Calculated properties

Compound  Case  Functional  Remark  Calculated largest spacing between adjacent energy levels near the Fermi level [eV]
V₂MoO₈  hafnium substituting for vanadium (site 2 of 2) in a sheet, 1 in 6  HSE06  doubtful  2.775